{"compound": "Cu2InGaSe4", "space_group": "I-4", "system": "(110) surface, ending in Se over CuGa, from the bulk band edges", "method": "HSE", "electron affinity [eV]": 4.58}
{"compound": "Hf1 S2", "space_group": "P2₁/m, #11", "system": "(100)-oriented surface, outermost layer 2 S, subsurface Hf, from the bulk band edges", "method": "HSE", "electron affinity [eV]": 4.52}